First-principles data

Compound; Case; Theory; Remark; Highest local vibrational mode frequency of the defect (harmonic, frozen host) [cm-1]; Bader charge q_Bader of that Cl [e]
interstitial Cl in amorphous InGaZnO4 (cooled at 270 K/ps); charge -1, as a chloride ion, with Cl bonded to Zn at 2.47 Å, Zn at 2.52 Å, Ga at 2.53 Å; r²SCAN; a learned potential made the glass; 266; -0.69